Calculated properties

Q: What does r2SCAN give for La4Ag2N (I4/mmm)?
A: The color coordinate L* is 76, the redness (a*) is 1, the CIE b* is 5 and the C* is 5.